| crystal | space group | functional | calculated band gap [eV] |
|---|---|---|---|
| CsORb | F-43m | HSE06 hybrid DFT | 2.83 |